First-principles data

Crystal & Space group & System & Method & Remark & Surface energy [J/m2] \\
\hline
Ni2ZnAl2 & P-3m1 & (0001) surface, 14.6 Å film & DFT (LDA) & doubtful: it includes the strain energy of another functional's geometry & 1.86 \\
Sc$_4$HfPd$_5$ & P4/mmm & (101) surface plane, 12.8 Å film & DFT (r2SCAN) & - & 1.74 \\
BaHfAs$_2$ & R-3m & (11-20) surface plane, 4.0 Å film & DFT (r2SCAN) & - & 0.57 \\
In2W3O12 & Pbcn & (100) surface, 13.5 Å film & SCAN+rVV10 & doubtful: it includes the strain energy of another functional's geometry & 0.46 \\
LaPdAuAg & R3m & (11-20) surface plane, 6.9 Å film & DFT (PBEsol) & - & 1.10 \\
Ba$_2$MgAsSb & Cmc2$_1$ & (100) surface plane, 9.5 Å film & PET-MAD-S 1.6 (machine-learned potential) & - & 0.74 \\
InAl4As4Sb & R3m & (11-20) surface, 4.1 Å film & HISS & doubtful: it includes the strain energy of another functional's geometry & 0.59 \\
Ta$_2$CoAl$_3$ & P6$_3$/mmc & (10-10) surface plane, 8.8 Å film & EAM (force field) & - & 1.42 \\
Li2CaBr4 & C2/m & (110) surface, 4.0 Å film & DFT (r2SCAN) & - & 0.23 \\
NaMg2AlS4 & I-42m & (100) surface, 6.0 Å film & WC & doubtful: it includes the strain energy of another functional's geometry & 0.72 \\
TaMo & I4/mmm & (110) surface plane, 14.4 Å film & DFT (PBEsol) & - & 3.59 \\
Sn$_5$S$_6$ & C2/m & (010) surface plane, 11.2 Å film & optB86b-vdW & doubtful: it includes the strain energy of another functional's geometry & 0.55 \\
ZrMnGe & Pnma & (010) surface plane, 7.4 Å film & DFT (r2SCAN) & doubtful: it includes the strain energy of another functional's geometry & 1.96 \\
SrScCuSeTe$_2$ & Cmcm & (110) surface plane, 11.9 Å film & DFT (PBEsol) & - & 0.54 \\
La$_6$NiSn$_2$ & Fm-3m & (111) surface plane, 5.9 Å film & DFT (PBEsol) & - & 0.72 \\
Ag$_3$Te$_2$ & P-42$_1$m & (001) surface plane, 20.5 Å film & DFT (r2SCAN) & - & 0.26 \\
Ta5W4Pt & P4/mmm & (101) surface, 12.7 Å film & MACE-MPA-0 (machine-learned potential) & - & 3.22 \\
Na5HCl4 & R-3m & (11-20) surface, 3.9 Å film & DFT (PBEsol) & - & 0.29 \\
La$_2$PtPd$_2$ & Immm & (100) surface plane, 12.4 Å film & MACE-MPA-0 (machine-learned potential) & - & 1.02 \\
V$_4$Cr$_5$ & I4/mmm & (110) surface plane, 6.1 Å film & PET-OMat-S (machine-learned potential) & - & 2.85 \\
Ti$_4$AlSiC$_2$ & P-6m2 & (11-20) surface plane, 7.6 Å film & hybrid DFT (HSE06) & doubtful: it includes the strain energy of another functional's geometry & 2.63 \\
Zr2TiVN4 & R3m & (11-20) surface, 6.2 Å film & HSE03 & doubtful: it includes the strain energy of another functional's geometry & 2.46 \\
Ru$_4$CuAl$_5$ & P4/m & (110) surface plane, 9.3 Å film & vdW-DF2 & doubtful: it includes the strain energy of another functional's geometry & 2.34 \\
BaAg$_2$InSe$_4$ & I-42m & (100) surface plane, 7.2 Å film & DFT (r2SCAN) & - & 0.39 \\